Computed values

With r2SCAN with semicore states, we obtain for the 54 Zn atoms in amorphous In-Zn oxide (In:Zn = 1:3) (defect-free, quenched sample 5) (remark: such values missed their lab check; a learned potential made the glass) a site-averaged absolute value of C_Q for ⁶⁷Zn (all Zn sites) of 21.3 MHz, a mean abs(C_Q) of ⁶⁷Zn (49 sites, Zn–O CN = 4) of 22.1 MHz and a mean abs(C_Q) of ⁶⁷Zn (4 sites, Zn–O CN = 5) of 14.2 MHz.
Calculations on the 24 Zn atoms in amorphous gallium-zinc oxide (2:1 Ga:Zn) (pristine, quenched model 3) with LAK on r2SCAN geometries (remark: such values missed their lab check; a learned potential made the glass) yield a site-averaged absolute value of C_Q for ⁶⁷Zn (all Zn sites) of 23.7 MHz, a mean abs(C_Q) of ⁶⁷Zn (16 sites, Zn–O CN = 4) of 24.3 MHz and a mean abs(C_Q) of ⁶⁷Zn (5 sites, Zn–O CN = 5) of 19.7 MHz.